Calculated properties

formula; case; theory; remark; result
V_O near the a-SiO2/a-InGaZnO4 interface; z = 0.1 Å into amorphous SiO2, with z = 0 at interface 2; HISS; "one site in one model; a metastable level in HSE06; the same calculation in HSE06 missed its lab check"; (+1/0) charge transition level above the a-InGaZnO4 VBM 2.04 eV
bare NiAl(110); ordered monolayer of the thiol C11H24S (R-SH → RS* + ½ H2, R = undecyl), 4.33 molecules per nm², 1 per cell; optB88-vdW on rev-vdW-DF2 geometries; "this kind of calculation missed its lab check; such changes were mostly too negative; noisy by about 0.05 eV"; work function shift relative to the uncoated surface -1.20 eV
a-In–Ga–Zn–O with cation ratio In:Ga:Zn = 1:3:2; "O atom (neighbours Zn at 1.86 Å (which has 2 O), Ga at 1.87 Å (5 O), Zn at 1.97 Å (4 O); 1.79 Å from the defect) at an O vacancy with one H 3.9 Å away (charge 0; as H on metal; the missing O was bonded to 2 Ga and 1 Zn; the metals nearest to the vacant site are Zn at 1.4 Å, Ga at 1.9 Å, Ga at 2.3 Å, Zn at 3.1 Å and Zn at 3.7 Å)"; r²SCAN; "a learned potential made the glass; this form is never the stable one in HSE06"; "s-orbital spin population in the atom's PAW sphere 0.004 electrons; p contribution to the atom's net spin in its projector augmented-wave (PAW) sphere 0.070 electrons"
diamond (carbon); nearest-neighbor H(i)–S(C) pair, spin magnetic moments of 0 and 1 μB in charge states +1 and 0, respectively; DD-r2SCAN; such values missed their lab check; "energy released on relaxing charge state +1 from the equilibrium geometry of charge state 0 to its own 0.55 eV; Huang–Rhys factor S for relaxation in charge state +1 from the geometry of charge state 0 7.9; ħω_eff, charge state q = +1, along the +1/0 configuration coordinate 70 meV; energy released on relaxing charge state 0 from the equilibrium geometry of charge state +1 to its own 0.42 eV; Huang–Rhys factor S for relaxation in charge state 0 from the geometry of charge state +1 6.6; ħω_eff, charge state q = 0, along the +1/0 configuration coordinate 64 meV"